Calculated properties

monoclinic Ir-Zn-Al compound Ir<sub>2</sub>ZnAl<sub>8</sub> [C2/m, no. 12] by r²SCAN → C<sub>abs</sub>/V of a small sphere in water (400–700 nm) 10 μm²/μm³, C<sub>abs</sub>/V of a small sphere in water (700–1350 nm) 4.7 μm²/μm³
hexagonal scandium tin hydride (ScSnH) [P-6m2, no. 187] by r²SCAN → bare conduction-electron plasma energy E<sub>p</sub> 5.62 eV, smallest principal Drude plasma energy ħω_p 2.61 eV, lowest plasmon frequency 15.22 eV, interband absorption onset energy 0.73 eV, solar absorptivity of the opaque material 45 %, visible light transmittance of a 10 nm film 24 %
triclinic CaV<sub>4</sub>O<sub>4</sub>(PO<sub>4</sub>)<sub>4</sub> [P-1, no. 2] by r²SCAN+U → first-neighbor distance r(P–O) 1.52 Å, first-neighbor distance r(V–O) 1.66 Å, first-neighbor distance r(Ca–O) 2.20 Å
TiVMnFe [F-43m] by r²SCAN → color coordinate L* 76, a* 3, colour coordinate b* 3, chroma in the CIE L*a*b* colour space 4
tetragonal Hf-Co-Zn compound Hf<sub>2</sub>CoZn [P4/mmm, no. 123] by r²SCAN → R at λ = 450 nm 49 %, R at λ = 550 nm 48 %, R at λ = 633 nm 53 %, R at λ = 650 nm 54 %
orthorhombic IrSbS [Pbca, no. 61] by r²SCAN → Bader volume averaged over Ir sites 19.1 Å³, Bader volume averaged over Sb sites 19.6 Å³, Bader volume averaged over S sites 18.3 Å³
indium nitride (InN) by r²SCAN → bulk modulus B 140 GPa [experimental value: bulk modulus 140 GPa (wurtzite, 300 K, adiabatic, derived from measured elastic constants)]
tetragonal Ir-Pd-Zn-Sn compound IrPdZnSn [I-4m2, no. 119] by r²SCAN → plasma frequency 6.25 eV, root mean square (RMS) electron velocity on the Fermi surface 8.76 ×10⁵ m/s, product of resistivity and mean free path 12.0 ×10⁻¹⁶ Ω m², ω<sub>p</sub>,min 5.08 eV, Drude plasma energy (maximum over directions) 8.11 eV, product of resistivity and electron mean free path along the most favourable axis 7.31 ×10⁻¹⁶ Ω m²
trigonal actinium gallium chromium oxide (Ac<sub>3</sub>Ga<sub>2</sub>CrO<sub>9</sub>) [P-3m1, no. 164] by r²SCAN+U → Cr-projected spin moment magnitude from a calculation with spin-orbit coupling 2.39 Bohr magnetons
cubic Mg-Ni-Pt-In compound MgNiPtIn [F-43m, no. 216] by r²SCAN → density of states at the Fermi level 0.48 per eV per atom
BaUON2 [P4/mmm] by r²SCAN shifted to the HSE06 gap → index of refraction at 589 nm for light polarized perpendicular to the c-axis 3.37, refractive index n<sub>c</sub> at 589 nm 2.58
orthorhombic lanthanum gallium germanide (LaGa<sub>3</sub>Ge) [Cmcm, no. 63] by r²SCAN → C<sub>abs</sub>/V of a small sphere in water (400–700 nm) 12 μm²/μm³, C<sub>abs</sub>/V of a small sphere in water (700–1350 nm) 3.2 μm²/μm³
La2Mg4PtAu [Amm2] by r²SCAN → Bader volume averaged over La sites 26.6 Å³, Bader volume averaged over Mg sites 12.8 Å³, Bader volume averaged over Pt sites 44.8 Å³, Bader volume averaged over Au sites 43.5 Å³
triclinic TlMnGe<sub>2</sub>Br<sub>8</sub> [P-1, no. 2] by r²SCAN+U+rVV10 → m<sub>e</sub>* 5.50 m0
tetragonal strontium zinc silicide (Sr<sub>2</sub>Zn<sub>7</sub>Si) [P-4m2, no. 115] by r²SCAN → plasma frequency 5.37 eV, root mean square (RMS) electron velocity on the Fermi surface 7.12 ×10⁵ m/s, product of resistivity and mean free path 12.7 ×10⁻¹⁶ Ω m², ω<sub>p</sub>,min 3.82 eV, Drude plasma energy (maximum over directions) 6.00 eV, product of resistivity and electron mean free path along the most favourable axis 10.2 ×10⁻¹⁶ Ω m²
tetragonal Y-Zr-Co compound Y<sub>5</sub>Zr<sub>4</sub>Co<sub>4</sub> [I4/m, no. 87] by r²SCAN (remark: metallic, and in good metals electrons carry most of the heat) → bulk/shear modulus ratio 1.97, longitudinal sound velocity 4.49 km/s, transverse speed of sound 2.47 km/s, average speed of sound 2.75 km/s, Debye temperature 291 K, amorphous limit of the lattice thermal conductivity 0.66 W m⁻¹ K⁻¹
triclinic C<sub>19</sub>H<sub>11</sub>NO<sub>3</sub> [P-1, no. 2] by r²SCAN+rVV10 → principal component of the electric field gradient at the nitrogen site -7.70 ×10²¹ V/m², (V<sub>xx</sub> − V<sub>yy</sub>)/V<sub>zz</sub> at the N site 0.18, magnitude of C<sub>Q</sub>(N) 3.80 MHz, highest N NQR frequency 3.02 MHz
tetragonal Rh-In-Sn compound Rh<sub>4</sub>In<sub>3</sub>Sn [I4/mmm, no. 139] by r²SCAN → number of electrons in occupied 4d states per Rh atom 8.5, mean energy of the filled rhodium 4d states measured from the Fermi level -2.64 eV, number of electrons in occupied 5s states per In atom 1.0, mean energy of the filled indium 5s states measured from the Fermi level -7.13 eV, number of electrons in occupied 5p states per In atom 2.0, mean energy of the filled indium 5p states measured from the Fermi level -4.36 eV
monoclinic thallium ytterbium selenide (Tl<sub>3</sub>YbSe<sub>3</sub>) [P2<sub>1</sub>/m, no. 11] by r²SCAN+rVV10 → first-neighbor distance r(Yb–Se) 2.82 Å, first-neighbor distance r(Tl–Se) 3.00 Å
Cs3BiCl6 [C2/c] by r²SCAN shifted to the HSE06 gap + spin-orbit coupling → direct absorption edge (α = 1 μm⁻¹) 3.78 eV, calculated optical absorption onset relative to E<sub>g</sub> 0.06 eV, direct absorption edge (α = 10 μm⁻¹) 3.88 eV, absorption coefficient at 589 nm from direct transitions 0.00 per μm, maximum theoretical PV efficiency for a 0.5-micrometer-thick absorber (direct absorption only) 0.4 %
Ba3Sc2Cr2As2O5 [I4/mmm] by r²SCAN (remark: With all its spins parallel, the crystal lies 81 meV per spin above this order in r2SCAN, which is far more than in the model. So its spins don't follow the model, and none of these values can be relied on) → average spin moment per Cr atom including induced moments 3 Bohr magnetons
monoclinic BaAg<sub>2</sub>SiTe<sub>2</sub>Se<sub>2</sub> [C2, no. 5] by r²SCAN + spin-orbit coupling → spin splitting of the valence band 7 meV, α (VB spin splitting) 0.29 eV Å, conduction band spin-splitting energy 5 meV, conduction band spin splitting parameter α<sub>c</sub> 0.21 eV Å
trigonal Nb<sub>3</sub>SeI<sub>4</sub>Br<sub>3</sub> [P3m1, no. 156] by r²SCAN+rVV10 → Bader volume averaged over Nb sites 14.8 Å³, Bader volume averaged over Se sites 28.7 Å³, Bader volume averaged over I sites 38.2 Å³, Bader volume averaged over Br sites 31.4 Å³
orthorhombic Lu<sub>2</sub>W<sub>3</sub>O<sub>12</sub> by r²SCAN → Bader volume averaged over Lu sites 12.1 Å³, Bader volume averaged over W sites 12.1 Å³, Bader volume averaged over O sites 19.4 Å³
NiSbO2Cl [P21/m] by r²SCAN+U+rVV10 → Ni-projected spin moment magnitude from a calculation with spin-orbit coupling 1.67 Bohr magnetons
Ba2Sr6Ni [Fm-3m] by r²SCAN → number of electrons in occupied 5p states per Ba atom 6.0, mean energy of the filled barium 5p states measured from the Fermi level -14.73 eV, number of electrons in occupied 3d states per Ni atom 9.2, mean energy of the filled nickel 3d states measured from the Fermi level -1.42 eV
hexagonal ZrTiCSe [P6<sub>3</sub>mc, no. 186] by r²SCAN → number of electrons in occupied 4d states per Zr atom 3.0, mean energy of the filled zirconium 4d states measured from the Fermi level -3.48 eV, number of electrons in occupied 3d states per Ti atom 2.8, mean energy of the filled titanium 3d states measured from the Fermi level -2.87 eV, number of electrons in occupied 2p states per C atom 3.4, mean energy of the filled carbon 2p states measured from the Fermi level -3.48 eV
hexagonal ordered Ti<sub>2</sub>Sn<sub>0.5</sub>Ge<sub>0.5</sub>N [P-6m2, no. 187] by r²SCAN → R at λ = 450 nm 49 %, R at λ = 550 nm 54 %, R at λ = 633 nm 52 %, R at λ = 650 nm 52 %
Ag4InGa4 [P42/nmc] by r²SCAN → absorptive part of the interband relative permittivity at 3 eV 11, absorptive part of the interband relative permittivity at 5 eV 3.5
Sb2OS2 [C2/m] by r²SCAN+rVV10 shifted to the HSE06 gap → calculated optical absorption onset relative to E<sub>g</sub> 0.06 eV, direct absorption edge (α = 10 μm⁻¹) 2.88 eV, absorption coefficient at 589 nm from direct transitions 0.87 per μm, maximum theoretical PV efficiency for a 0.5-micrometer-thick absorber (direct absorption only) 19.9 %
orthorhombic Ba<sub>2</sub>MnS<sub>3</sub>F<sub>2</sub> [Pnma, no. 62] by r²SCAN → calculated minimum vertical gap between the valence and conduction bands 0.20 eV
orthorhombic La<sub>2</sub>OSe<sub>2</sub> [Cmc2<sub>1</sub>, no. 36] by r²SCAN+rVV10 → hole effective mass along c 0.98 m0, m<sub>h</sub>* (∥ b) 3.1 m0, m<sub>h</sub>* along a 4.6 m0